Simulation summary

[DFT-r2SCAN] MoPt6Zn (P4/mmm): N_4d(E_F) of Mo in states/(eV·Mo atom) = 0.88, N_5d(E_F) of Pt in states/(eV·Pt atom) = 0.51, N_3d(E_F) of Zn in states/(eV·Zn atom) = 0.003